Calculated properties

1. VAl (space group Cmmm): PBEsol polycrystalline transverse sound velocity 4.221 km/s, ΘD (elastic) 582.4 K